Crystal  Space group  System  Theory  ⁷⁵As nuclear quadrupole coupling constant [MHz]  Spin density integrated over the atom's Voronoi cell [electrons]
cubic gallium(III) arsenide  -  W_Ga center, charge +1, spin 1, about Td symmetry, nucleus: As with 1 W at 2.46 Å and 3 Ga at 2.49 Å, 2.46 Å from the atom with the most spin, mean of 4 alike  PBEsol on HSE06 geometries  -53.6  0.021
wurtzite gallium(III) nitride  -  As_N-Fe_Ga, charge -1, spin 2, about C1 symmetry, nucleus: As with 3 Ga at 2.26 Å and 1 Fe at 2.31 Å, part of the defect, 2.31 Å from the atom with the most spin  DD-PBE0 on HSE06 geometries  -34.6  0.060
4H-silicon carbide  #186  As_Si-Cl_C, 4H polytype, charge -1, spin 1/2, on the hexagonal site of C and the hexagonal site of Si, about C1 symmetry, nucleus: As with 3 C at 1.91 Å and 3 Si at 2.52 to 2.53 Å, part of the defect, 4.18 Å from the atom with the most spin  r²SCAN on HSE06 geometries  -204  0.000